First-principles data

GeCSi6 in R3, Sb substituting for Ge, 1 in 4 by GGA-PBE => unit-cell parameter a 9.032 Å, c-axis lattice parameter 5.515 Å, doped-site bond distance d$_{avg}$, averaged over the 4 nearest neighbours 2.469 Å, relative change in volume per atom 1.206 %
MoSeTe in Cm, No. 8, 2D slab, 2-layer stack by HSE06@PBE => computed electronic band gap 1.42 eV
InBiPCl in R3m by SevenNet-l3i5+D3(BJ) (machine-learned potential) => lowest ω$_{opt}$(Γ) (< 0 if imaginary) 55.75 cm-1
TiMoN$_{2}$ in P-6m2, No. 187, (11-20) facet, 8.5 Å slab by GGA-PBEsol => mean nearest-neighbour (NN) spacing 2.061 Å, slab thickness d between the centres of the outermost atoms 7.021 Å, min. internuclear distance 1.966 Å